Computed values

Formula  Space group  Functional  Result
orthorhombic Sc-Hf-Rh compound Sc2HfRh3  Cmmm  DFT-r2SCAN  V/N 16.9 A^3/atom
triclinic magnesium gallium vanadium oxide MgGa2VO6  P1  r2SCAN+U  Curie temperature 5.3 K; mean-field ordering temperature 7.9 K; TCW 7.9 K; spin wave (SW) bandwidth WSW 7.7 meV; spin-wave exchange stiffness D 11 meV Å²; exchange stiffness constant 0.04 pJ/m
Sc2AsSe  R-3m  DFT-r2SCAN  scandium 3d density of states at the Fermi energy per eV per scandium atom 0.73; arsenic 4s density of states at the Fermi energy per eV per arsenic atom 0.004; arsenic 4p density of states at the Fermi energy per eV per arsenic atom 0.059; selenium 4p density of states at the Fermi energy per eV per selenium atom 0.069
LaScNiP2  P63mc  DFT-r2SCAN  ε2^inter(3 eV) 11; ε2^inter(5 eV) 10
MgGe(BO3)2  R-3  DFT-r2SCAN  first-neighbor distance r(B–O) 1.38 Å; first-neighbor distance r(Ge–O) 1.90 Å; first-neighbor distance r(Mg–O) 2.11 Å
monoclinic yttrium manganese selenide Y4MnSe7  Cm  r2SCAN+rVV10  mean Bader charge on yttrium atoms 1.96 e; mean Bader charge on manganese atoms 1.21 e; mean Bader charge on selenium atoms -1.29 e
orthorhombic Ir-Cu-Al compound IrCu2Al4  Cmmm  DFT-r2SCAN  ε2^inter(3 eV) 18; ε2^inter(5 eV) 9.1
CrB-type RhTh  -  DFT-r2SCAN  density of states at the Fermi energy including spin-orbit interaction 0.59 per eV per atom
Ca2ScGaS5  Cmc21  DFT-r2SCAN  elastic modulus c11 136 GPa; elastic modulus c12 29.6 GPa; elastic modulus c13 26.4 GPa; elastic modulus c22 85.5 GPa; elastic modulus c23 46.5 GPa; elastic modulus c33 72.7 GPa
MnOSe  Pnma  DFT-HSE06  calculated minimum direct energy gap 1.16 eV
tetragonal V-Rh-In compound V4Rh5In  P4/mmm  DFT-r2SCAN  first-neighbor distance r(V–Rh) 2.58 Å; In–In nearest-neighbor distance 2.81 Å
CsGaHfCl6  P-31c  DFT-HSE06  calculated Eg 4.25 eV